Computed values

r²SCAN predicts that InAg3Cu (P-1, no. 2) has a copper 3d occupation number per atom of 9.8, an EF-referenced center of mass of the occupied Cu 3d partial DOS of -2.76 eV, a silver 4d occupation number per atom of 9.8, an EF-referenced center of mass of the occupied Ag 4d partial DOS of -5.10 eV, an indium 5s occupation number per atom of 1.3 and an EF-referenced center of mass of the occupied In 5s partial DOS of -6.11 eV.
r2SCAN+rVV10 gives KTlCaCl6 (P-31c) a potassium 3p occupation number per atom of 6.0, a barycentre of the filled part of the K 3p band referenced to the valence band edge Ev of -10.75 eV, a thallium 6s occupation number per atom of 1.0, a barycentre of the filled part of the Tl 6s band referenced to the valence band edge Ev of -5.26 eV, a thallium 6p occupation number per atom of 1.3 and a chlorine 3p occupation number per atom of 5.6.
r²SCAN gives ZnCaGe (P63/mmc, no. 194) a zinc 3d occupation number per atom of 10, an EF-referenced center of mass of the occupied Zn 3d partial DOS of -8.01 eV, a germanium 4s occupation number per atom of 1.7, an EF-referenced center of mass of the occupied Ge 4s partial DOS of -8.95 eV, a germanium 4p occupation number per atom of 4.3 and an EF-referenced center of mass of the occupied Ge 4p partial DOS of -2.59 eV.
r2SCAN+rVV10 predicts that ThPd3Rb2S6 (Fmmm, no. 69) has a rubidium 4p occupation number per atom of 6.0, a barycentre of the filled part of the Rb 4p band referenced to the valence band edge Ev of -10.33 eV, a palladium 4d occupation number per atom of 8.9, a barycentre of the filled part of the Pd 4d band referenced to the valence band edge Ev of -2.52 eV, a thorium 6d occupation number per atom of 2.4 and a thorium 5f occupation number per atom of 0.6.